Task: estimate the HSE result for an O atom (bonded to 2 Si at 1.60 to 1.61 Å with an angle of 144°; 5.6 Å into the amorphous SiO2 from the interface at the Si face (0001) of 4H-SiC) in a stack of SiO2 on the {0001} faces of 4H-SiC (remark: one small model of the interface).
Answer: intrinsic-atomic-orbital (IAO) charge of O (ground state) -0.93 e